| Crystal | Symmetry | Theory | Result |
|---|---|---|---|
| Ir₂La₄F | Fd3̄m, No. 227 | r2SCAN | bulk modulus B_0 53 GPa |
| Ba3Mg2Au4In2 | P-3m1 | r2SCAN | absorption cross section per unit volume of a small sphere in water from 400 to 700 nm 37 μm²/μm³; absorption cross section per unit volume of a small sphere in water from 700 to 1350 nm 6.3 μm²/μm³ |
| CoMgSi | Pnma, No. 62 | r2SCAN | average net Bader charge per Mg atom 1.62 e; average net Bader charge per Co atom -0.99 e; average net Bader charge per Si atom -0.62 e |
| Ta4NiRh | I422 | r2SCAN | avg. Bader vol. (Ta) 16.3 Å³; avg. Bader vol. (Ni) 14.2 Å³; avg. Bader vol. (Rh) 18.1 Å³ |